Computed values

Calculations on orthorhombic B₂IrLaRu₂ in Cmmm with r2SCAN yield a nearest-neighbour bond length d(Ru–B) of 2.20 angstrom, a nearest-neighbour bond length d(Ir–B) of 2.23 angstrom and a d_NN(La–La) of 3.00 angstrom. With r2SCAN+rVV10, we obtain for monoclinic K₆Sb₃Tl₂ in C2/c a number of electrons in occupied 3p states per K atom of 6.0, an occupied K 3p band center relative to the valence band maximum of -14.90 eV, a number of electrons in occupied 6s states per Tl atom of 1.6, an occupied Tl 6s band center relative to the valence band maximum of -5.91 eV, a number of electrons in occupied 6p states per Tl atom of 1.8 and a number of electrons in occupied 5s states per Sb atom of 1.7. With r2SCAN+U, we obtain for Mn7(HPO4)4(PO4)2 in P-1 an E above hull of 0.0 meV/atom and a mass per unit volume of 3.51 g/cm^3. With HSE06, we obtain for CoFe2Br8 in C2/m a calculated energy band gap of 2.8 eV. Calculations on ScTiIrZn in F-43m with r2SCAN yield a DOS at the Fermi level (SOC included) of 0.52 per eV per atom and a cohesive energy including spin-orbit coupling of 4.78 eV per atom. With r2SCAN, we obtain for tetragonal AcIn₂Mg₆ in P4/mmm a width of the energy range where the principal components of Re ε differ in sign of 0.00 eV and a mean ε2 over 800–2500 nm (interband only, no Drude term) of 50. Calculations on Cs2KAm2Si4O14 in Cmmm with r2SCAN yield an electronic DOS at the Fermi energy of 0.034 per eV per atom. Calculations on orthorhombic Al₆AuNi₅ in Cmmm with r2SCAN yield an absorption cross section per unit volume of a small sphere in water from 400 to 700 nm of 18 μm²/μm³ and an absorption cross section per unit volume of a small sphere in water from 700 to 1350 nm of 11 μm²/μm³.